Computed values

At the r2SCAN+rVV10 level, a-SiC4 (2.097 g/cm3) (remark: a learned potential made the glass) shows a Young's modulus of 158 GPa, a mean coordination of 3.23, a mean bond length of 1.653 Å, a formation energy of 0.558 eV/atom and a pressure of -1.3 GPa. At the r2SCAN+rVV10 level, amorphous hafnium aluminum oxide (Hf0.91Al0.09O1.955) (remark: a learned potential made the glass) shows a density of 8.884 g/cm³, a Young's modulus of 141 GPa, a mean coordination of the cations of 6.13, a mean bond length of 2.079 Å and a formation energy of -3.68 eV/atom. According to r2SCAN with HSE06's shift, a-Te-Se-Ge (35 at.% Se and 27 at.% Ge, balance Te) (remark: a learned potential made the glass) has a refractive index at 1550 nm of 3.311. At the r2SCAN+rVV10 level, amorphous silicon boron oxide (B/(Si+B) = 0.46) (remark: a learned potential made the glass) shows a density of 2.048 g/cm³, a Young's modulus of 40.7 GPa, a mean coordination of the cations of 3.54, a mean bond length of 1.522 Å and a formation energy of -2.78 eV/atom. According to r2SCAN+rVV10, a-Se-Te-Ge (37 at.% Te and 25 at.% Ge, balance Se) (remark: a learned potential made the glass) has a density of 4.795 g/cm³, a Young's modulus of 16.4 GPa, a mean coordination of 2.53, a mean bond length of 2.518 Å and a formation energy of -0.0766 eV/atom. According to r2SCAN with HSE06's shift, a-Se-Ge (28 at.% Ge, balance Se) (remark: a learned potential made the glass; this method failed a lab check: Tauc gap, between like materials) has a theoretical Tauc gap of 1.76 eV. At the r2SCAN+rVV10 level, a-Se-Sb-Ge (20 at.% Sb and 18 at.% Ge, balance Se) (remark: a learned potential made the glass) shows a density of 4.714 g/cm³, a Young's modulus of 18.4 GPa, a mean coordination of 2.63, a mean bond length of 2.506 Å and a formation energy of -0.201 eV/atom. At the r²SCAN level, a-S-Ge-Sb (43 at.% Ge and 7 at.% Sb, balance S) (remark: a learned potential made the glass) shows a static dielectric constant of 20.1. According to r²SCAN, a-Te-Ge-Si (18 at.% Ge and 18 at.% Si, balance Te) (remark: a learned potential made the glass) has a static dielectric constant of 15.4. At the r2SCAN+rVV10 level, amorphous carbon (2.869 g/cm3) (remark: a learned potential made the glass) shows a Young's modulus of 569 GPa, a mean coordination of 3.54, a mean bond length of 1.516 Å, a formation energy of 0.648 eV/atom and a pressure of -0.050 GPa. According to r2SCAN with HSE06's shift, amorphous gallium indium silicon zinc oxide (In/(Ga+In+Si+Zn) = 0.29, Si/(Ga+In+Si+Zn) = 0.29, Zn/(Ga+In+Si+Zn) = 0.13) (remark: a learned potential made the glass) has a theoretical Tauc gap of 3.30 eV and a refractive index at 633 nm of 1.826. According to r²SCAN, amorphous Hf95Si5 oxynitride with 50% N (remark: a learned potential made the glass) has a static dielectric constant of 25.3. At the r²SCAN level, a-Zr-Ti-Hf-O (cation ratio Zr:Ti:Hf = 41:34:25) (remark: a learned potential made the glass) shows a static dielectric constant of 23.6. According to r2SCAN with HSE06's shift, amorphous Sb5Se95 (remark: a learned potential made the glass) has a refractive index at 1550 nm of 2.723. At the HSE06 level, amorphous silicon magnesium tantalum aluminum oxide (Mg/(Si+Mg+Ta+Al) = 0.29, Ta/(Si+Mg+Ta+Al) = 0.24, Al/(Si+Mg+Ta+Al) = 0.12) (remark: a learned potential made the glass) shows a theoretical gap with tail states of 5.28 eV. At the HSE06 level, amorphous As60Te40 (remark: a learned potential made the glass) shows a theoretical gap without tail states of 1.34 eV. At the r2SCAN+rVV10 level, a-SiLaON (23.4 at.% Si, 14.4 at.% La, 49.8 at.% O and 12.4 at.% N) (remark: a learned potential made the glass) shows a density of 4.335 g/cm³, a Young's modulus of 89.4 GPa, a mean coordination of the cations of 5.19, a mean bond length of 2.118 Å and a formation energy of -2.91 eV/atom. At the r2SCAN with HSE06's shift level, a-SiON (37.8 at.% Si, 35.5 at.% O and 26.7 at.% N) (remark: a learned potential made the glass) shows a theoretical Tauc gap of 5.22 eV and a refractive index at 633 nm of 1.717. According to r²SCAN, amorphous lanthanum titanium tantalum hafnium oxide (Ti/(La+Ti+Ta+Hf) = 0.29, Ta/(La+Ti+Ta+Hf) = 0.21, Hf/(La+Ti+Ta+Hf) = 0.09) (remark: a learned potential made the glass) has a static dielectric constant of 23.2. At the r2SCAN with HSE06's shift level, a-Se-As (23 at.% As, balance Se) (remark: a learned potential made the glass; this method failed a lab check: Tauc gap, between like materials) shows a theoretical Tauc gap of 1.61 eV. At the r2SCAN+rVV10 level, a-Sb-S-Se-As (17 at.% S, 16 at.% Se and 12 at.% As, balance Sb) (remark: a learned potential made the glass) shows a density of 5.313 g/cm³, a Young's modulus of 26.7 GPa, a mean coordination of 2.75, a mean bond length of 2.689 Å and a formation energy of -0.0333 eV/atom. According to r2SCAN+rVV10, amorphous Al50Si50 oxynitride with 41% N (remark: a learned potential made the glass) has a density of 2.986 g/cm³, a Young's modulus of 172 GPa, a mean coordination of the cations of 4.18, a mean bond length of 1.771 Å and a formation energy of -2.24 eV/atom. According to r²SCAN, amorphous aluminum silicon germanium oxide (Si/(Al+Si+Ge) = 0.22, Ge/(Al+Si+Ge) = 0.17) (remark: a learned potential made the glass) has a static dielectric constant of 6.70. According to r2SCAN with HSE06's shift, amorphous Si37Se63 (remark: a learned potential made the glass) has a refractive index at 1550 nm of 2.210.